DFT results

Q: What does scalar-relativistic PBE0 give for the Al–Br pair (neutral atoms, isolated) (lowest electronic state found, head-on collision, by centre-of-mass energy) (remark: not checked against measurements)?
A: The minimum interatomic separation R_min in a collision at 1 eV is 1.674 Å, the minimum interatomic separation R_min in a collision at 3 eV is 1.612 Å, the minimum interatomic separation R_min in a collision at 10 eV is 1.466 Å, the minimum interatomic separation R_min in a collision at 30 eV is 1.254 Å, the minimum interatomic separation R_min in a collision at 100 eV is 0.955 Å and the minimum interatomic separation R_min in a collision at 300 eV is 0.709 Å.

Q: What does HSE06 give for a Zn atom (bonded to 5 O at 1.96 to 2.21 Å; 5.1 Å into the amorphous InGaZnO4 from the interface) in a stack of a-SiO₂/a-InGaZnO₄ stack (model 2) (remark: one small model of the interface)?
A: The q_IAO(Zn) in the ground state is 1.54 e.

Q: What does HSE06 on r²SCAN geometries give for an O atom (bonded to 1 In, 1 Ga and 1 Zn; 2.00 Å from the defect) at an O vacancy holding two H (charge +2; as one H on metal and a hydroxyl; the missing O was bonded to 1 In, 1 Ga and 1 Zn; nearest metals Ga at 1.6 Å, Zn at 2.0 Å, Zn at 3.0 Å, In at 3.0 Å and In at 3.6 Å) in amorphous InGaZnO4 of low density (5.24 g/cm³) (remark: such values missed their lab check; a learned potential made the glass)?
A: The ¹⁷O quadrupole coupling constant (C_Q) is 4.11 MHz.

Task: estimate the ωB97X-D3(BJ) result for gaseous OsO2⁺ (doublet, cation of: osmium dioxide).
Answer: charge on the Os atom from Hirshfeld population analysis (HPA) 1.12 e, Hirshfeld atomic charge of each O -0.06 e, spin population (Hirshfeld) of the osmium atom 0.80 and Hirshfeld spin on each O 0.10

Task: estimate the HSE06-D3(BJ)//r²SCAN+rVV10 result for the etch step *Ga + *AsH2 + HF(g) → *Ga-F + AsH3(g) (HF turning AsH2 into AsH3; once the site has reacted with 1 HF) on GaAs(110), with one OH on each top Ga and one H on each top As (1.35 nm² cell) (remark: not checked against measurements; a higher saddle may lie on the way; a lower path may exist; a surface atom is also pulled from its site; the saddle covers only a later part of the step; the surface is metastable, as it has a lower form).
Answer: E(TS) − E(adsorbed state) 1.45 eV and transition-state energy vs. reactants at infinite separation 0.55 eV

Q: What does r²SCAN-D4/SMD//B3LYP-D4 give for HF₂⁻-mediated Si–O bond breaking with NH₄⁺ participation in the SiO₂ model compound Si(OH)F₂-OSi(OH)₃ in water (3 further explicit waters, etchant at 1 mol/L, its parts already together, associative path) (remark: this method missed its lab check)?
A: The ΔG(isolated reactants → Si–O cleavage TS4) at 25 °C is -1.2 kJ mol⁻¹ and the Gibbs energy ΔG of the post-reactive complex relative to the reactants at infinite separation (25 °C) is -20.8 kJ mol⁻¹.

Q: What does a collision-limit estimate on CCSD(T)//PBE0-D3(BJ) give for the gas-phase reaction NiCl2(C2H4) → NiCl2 + C2H4 (remark: not checked against measurements; the program warned about an electronic state)?
A: The log10 of an upper bound on the high-pressure rate constant in s⁻¹ at 200 °C is 7.9, the log10 of an upper bound on the high-pressure rate constant in s⁻¹ at 300 °C is 9.4 and the log10 of an upper bound on the high-pressure rate constant in s⁻¹ at 400 °C is 10.4.

Q: What does rev-vdW-DF2 give for a single As-for-Al substitution in the surface plane of IrAl(110) with mixed Al/Ir termination?
A: The h_As above the clean-surface top atomic plane is 0.49 Å, the distance of As from the ideal lattice position is 0.49 Å, the minimum As–Ir interatomic distance is 2.62 Å, the minimum As–Al interatomic distance is 3.15 Å, the Bader charge on As is 0.13 e and the largest atomic displacement in the host lattice is 0.11 Å.

Task: estimate the scalar-relativistic ωB97M-V result for the Be–Mn pair (neutral atoms, isolated) (lowest electronic state found, head-on collision, by centre-of-mass energy) (remark: not checked against measurements).
Answer: minimum interatomic separation R_min in a collision at 1000 eV 0.2878 Å and minimum interatomic separation R_min in a collision at 3000 eV 0.1709 Å

Q: What does r²SCAN+rVV10 give for XeF₂ adsorbed on Mo(110)-(2×1)-O with 0.5 ML O in threefold hollows (coverage 0.89 per nm², reacted: split into Xe (unbound) and 2 × F (on Mo), 2 Xe-F bonds opened)?
A: The shortest bond from adsorbate F to surface Mo is 2.10 Å.

Task: estimate the r²SCAN+rVV10 result for WF₆ on AlN(0001) where each top Al atom carries either NH₂ (three in four) or NH₃ (one in four) (coverage 1.00 per nm², intact) (remark: the gap nearly closes, so it's sensitive to the cell and method; the slab has an unscreened polarization field).
Answer: minimum non-bonding separation of adsorbate W from surface N 3.80 Å and largest change in d(W–F) from the free to the adsorbed molecule 0.008 Å

Task: estimate the TASK result for hexagonal rhenium diboride (P6₃/mmc) (remark: not checked against measurements).
Answer: areal ballistic conductance for transport normal to the (0001) plane 0.878 ×10¹⁵ S/m², areal ballistic conductance for transport normal to the (101̄0) plane 0.458 ×10¹⁵ S/m², areal ballistic conductance for transport normal to the (112̄0) plane 0.449 ×10¹⁵ S/m², areal ballistic conductance for transport normal to the (101̄1) plane 0.570 ×10¹⁵ S/m² and ballistic conductance per area, mean over all planes 0.668 ×10¹⁵ S/m²

Q: What does RPBE//rev-vdW-DF2 give for OH overlayer on Cu(111) (0.9 nm² cell) (remark: at best metastable in rev-vdW-DF2)?
A: The ΔEf per adsorbate at 11.1 nm^-2 vs. H₂O(g) and H₂(g), mean is 0.59 eV.

Q: What does r²SCAN+rVV10 give for a surface Hf atom (bonded to 6 O, and to N of the adsorbate; 1.5 Å below the adsorbate-free surface's top heavy atom) beside the adsorbed product of the step O-H* + O-Hf(NEt2)3* → (O)2Hf(NEt2)2* + HNEt2 (earlier: Hf(NEt2)4 binds at O-H and loses NEt2 as HNEt2) on hydroxyl-covered monoclinic HfO₂(1̄11) with OH densities of 2.3 nm⁻² (terminal) and 2.3 nm⁻² (bridging) (coverage 0.76 per nm²) (remark: the product may have lower forms)?
A: The min. Hf-O bond distance is 2.03 Å, the Hf-O bond length (max) is 2.20 Å and the r(Hf_surf–N_ads) is 2.33 Å.

Task: estimate the ωB97M-V//r²SCAN+rVV10 result for the reaction SiH2Cl* → SiH* + HCl(g) (elimination from an adsorbed fragment; the group's Cl leaves with one of its own H atoms) at two bonded surface atoms (Ge-SiH2Cl and Ge-H) on Si(110) surface with its remaining dangling bonds terminated by H (1.25 nm² cell) (remark: not checked against measurements).
Answer: reaction energy ΔEr to the isolated products 3.02 eV, reaction energy ΔE before by-product desorption, products adsorbed 2.88 eV and ΔE_des of the gaseous product 0.15 eV

Q: What does PBEsol give for interstitial C at the coincidence interface of Al3Sc(111) with Si-terminated 3C-SiC(111) (one solute atom per 1.16 nm², matched at 4:13 surface cells, rotated by 13.9°, SiC strained by 4.1% and 4.1%) (remark: the same calculation in r2SCAN missed its lab check; an idealized interface, with no sites tried inside the SiC; the conductor would break within itself first; includes a transfer of charge that parted faces wouldn't have)?
A: The Rice-Wang strengthening energy per solute atom (positive = strengthening, negative = embrittling), solute remaining on the SiC surface is 0.13 eV.

Task: estimate the PBE0-D3(BJ)//ωB97X-D3(BJ) result for dissociative electron attachment to gas-phase HfO₂ yielding O⁻ and HfO (remark: not checked against measurements).
Answer: thermochemical onset at 0 K 4.08 eV

Q: What does ωB97M-V/C-PCM//B3LYP-D4 give for the aqueous cleavage of the Si-O bond of Si(CH3)3-OSiH3 (a cluster model of a low-k organosilicate) by water (helped by H2PO4⁻) (3 further explicit waters, etchant at 1 mol/L, direct path with no adduct) (remark: this method missed its lab check; the change with temperature is unreliable)?
A: The base-10 logarithm of the per-bond Eyring rate in s⁻¹ at 80 °C and an etchant concentration of 1 mol L⁻¹ is -10.9 and the base-10 logarithm of the per-bond Eyring rate in s⁻¹ at 160 °C and an etchant concentration of 1 mol L⁻¹ is -8.0.

Task: estimate the rev-vdW-DF2 result for the reaction SiI2CH3* → CH3* + SiI2* on Si-terminated PtSi(011) (axes b < a < c).
Answer: C-Si bond length in the transition state (breaking bond) 2.19 Å, ν_imag of the transition state (magnitude, slab frozen) 237 cm⁻¹, net Bader charge of the adsorbate at the transition state -0.09 e and ΔE_ZPE‡ for the forward reaction -0.06 eV

Q: What does HSE06 (partly with r²SCAN force constants) + T-matrix and Boltzmann transport give for Cl_{O} in α-alumina (charge +1, no free-carrier scattering, 1e20 defects/cm³) (remark: the same calculation in r2SCAN missed its lab check on dopants that give free carriers; the defect's scattering is probably a little low)?
A: The average rate of phonon scattering by defects at 2 THz from bond-stiffness changes alone is 0.27 ns⁻¹, the average rate of phonon scattering by defects at 3 THz from bond-stiffness changes alone is 1.5 ns⁻¹, the average rate of phonon scattering by defects at 4 THz from bond-stiffness changes alone is 5.2 ns⁻¹, the average rate of phonon scattering by defects at 6 THz from bond-stiffness changes alone is 63 ns⁻¹, the average rate of phonon scattering by defects at 8 THz from bond-stiffness changes alone is 120 ns⁻¹ and the average rate of phonon scattering by defects at 12 THz from bond-stiffness changes alone is 150 ns⁻¹.

Q: What does r2SCAN give for an isolated [21̄1̄0] wire in vacuum, 0.8 nm in diameter, of Ru (ruthenium) (P6₃/mmc) (10 atoms per repeat, 300 K, current along the wire) (remark: not checked against measurements; magnetic here, unlike the bulk, perhaps spuriously; functionals differ widely on its moments)?
A: The ballistic conductance for a Fermi level shift of -0.2 eV is 8.45 G₀, the ballistic conductance for a Fermi level shift of -0.1 eV is 8.50 G₀, the ballistic conductance for a Fermi level shift of +0.1 eV is 9.87 G₀ and the ballistic conductance for a Fermi level shift of +0.2 eV is 10.1 G₀.

Task: estimate the r2SCAN result for C on As's site in CuAu-I ordered InGaAs2 (P-4m2) (In and Ga in alternate (001) planes (the real alloy is mostly random), charge -1, C2v symmetry, atom: the defect's C, with 2 Ga and 2 In as neighbours).
Answer: highest single-atom vibrational wavenumber with all other atoms frozen 536 cm⁻¹, single-atom vibrational frequency along the axis of intermediate stiffness with all other atoms frozen 519 cm⁻¹ and Einstein wavenumber along the softest principal axis (all other atoms fixed) 502 cm⁻¹

Task: estimate the LAK with a full core hole on r²SCAN geometries result for an O atom (neighbours Ga at 2.01 Å (which has 5 O), In at 2.03 Å (4 O), In at 2.27 Å (5 O), In at 2.27 Å (5 O); 2.59 Å from the defect) at an O vacancy (charge 0; the missing O was bonded to 4 In; nearest metals In at 1.7 Å, In at 1.9 Å, In at 2.4 Å, In at 2.7 Å and In at 3.6 Å) in amorphous In-Ga-Zn-O (In:Ga:Zn = 2:1:1) (remark: such values missed their lab check; a learned potential made the glass).
Answer: O K-edge XAS onset shift vs. the same atom in the defect-free structure -0.42 eV and O K-edge NEXAFS centroid shift referenced to the same atom without the defect -0.22 eV

Q: What does HSE06-D3(BJ)//r²SCAN+rVV10 give for the etch step *GaCl + *N + HF(g) + H2O(g) → *GaCl-F + *N-H + H2O(g) (HF splitting its H-F bond over GaCl and N, with H2O as the proton's relay) on GaN(0001), with three Cl for every four top Ga atoms (at a site where one N atom starts bonded to Ga at 1.93, Ga at 1.94, Ga at 1.95, Ga at 1.98 Å, 1.05 nm² cell) (remark: not checked against measurements; other bonds change too; the polar slab has an unscreened field; the product isn't quite the equation's)?
A: The ΔE_rxn (separated reactants → separated products) is 0.71 eV, the energy change from the separated reactants to the products as adsorbed, desorption not included is -0.21 eV and the energy change on desorption of the gaseous product is 0.92 eV.

Q: What does r²SCAN+rVV10//rev-vdW-DF2 give for layer of N adatoms on the (111) surface of NiSi with mixed Ni-Si termination (1.16 nm² cell) (remark: not checked against measurements; the surface itself rearranges)?
A: The mean energy of formation per adsorbate from N₂(g) at 5.2 per nm² is -0.86 eV, the mean energy of formation per adsorbate from N₂(g) at 10.4 per nm² is -0.84 eV and the mean energy of formation per adsorbate from N₂(g) at 15.5 per nm² is -0.60 eV.

Q: What does LDA give for polar orthorhombic (Pca21) HfO₂ with Gd on 12.5% of the cation sites and Nb on 12.5% of the cation sites (stress-free, one quasi-random Hf24Gd4Nb4O64 cell, single domain, axis 1 the long one and 3 along the polarization as counted from fluorite) (remark: not checked against measurements)?
A: The piezoelectric stress coefficient e33 is -1.81 C/m2, the piezoelectric stress coefficient e31 is -1.56 C/m2, the piezoelectric stress coefficient e32 is -1.53 C/m2, the piezoelectric stress coefficient e15 is -0.20 C/m2 and the piezoelectric stress coefficient e24 is 0.85 C/m2.

Q: What does LAK ΔSCF on r²SCAN geometries give for an O atom (neighbours Ga at 1.86 Å (which has 4 O), Ga at 1.88 Å (4 O), In at 2.08 Å (5 O); 1.87 Å from the defect) at an O vacancy (charge +2; the missing O was bonded to 3 In and 1 Ga; nearest metals Ga at 2.1 Å, In at 2.4 Å, In at 2.6 Å, Ga at 3.2 Å and In at 3.3 Å) in amorphous indium-gallium oxide (2:1 In:Ga) (remark: not checked against measurements; a learned potential made the glass; without the cell's charged background, about 0.2 eV higher per unit of positive charge)?
A: The ΔBE(O 1s) relative to the O mean in the defect-free film is 0.92 eV.

Q: What does r²SCAN+rVV10 give for Pca2₁ Hf₀.₅Zr₀.₅O₂ with 6.25% Al on cation sites, compensated by vacancies on 1.56% of O sites ((111) film at -1% biaxial strain, one quasi-random Hf15Zr15Al2O63 cell, uniform polarization reversal with the polar and spacer layers swapping roles)?
A: The saddle-point volume per cation site is 33.34 Å3 and the theoretical energy gap (at the transition state) is 4.05 eV.

Task: estimate the r²SCAN+rVV10 result for the band of the O-H stretch of OH bonded to Si (the higher in wavenumber of 2 such; one mode per cell) on amorphous Si2N2O with 1.7 NH2, 3.4 OH and 3.4 NH per nm² (1.2 nm² cell) (remark: one small patch, and a learned potential made the glass).
Answer: average bond length for the stretching mode 0.963 Å and Cartesian spring constant between the bonded atoms along the internuclear axis 49.6 eV/Å²

Q: What does ωB97X-D3(BJ) give for gaseous Al(CH2SiMe3)Cl2⁺ (doublet, rearranged, cation of: dichloro(trimethylsilylmethyl)aluminium)?
A: The shortest Al–C distance is 2.155 Å and the shortest Al–Cl distance is 2.057 Å.

Q: What does LDA give for the tetragonal polymorph of Hf₀.₂₅Zr₀.₇₅O₂ (P42/nmc) (stress-free, one quasi-random Zr24Hf8O64 cell) (remark: the same calculation in r2SCAN+rVV10 missed its lab check)?
A: The mean static dielectric constant at fixed strain is 42.8, the lowest principal static dielectric constant at constant strain is 19.7, the intermediate principal component of the static permittivity tensor (clamped) is 53.9 and the largest principal static dielectric constant at fixed strain is 54.9.

Q: What does PBE0-D3(BJ) give for the gas-phase reaction AlH2(OH) → AlH(OH) + H (remark: not checked against measurements)?
A: The bond dissociation enthalpy at 298 K is 332.4 kJ mol⁻¹ and the ΔS of reaction at T = 298 K and p = 1 bar is 114 J/(mol K).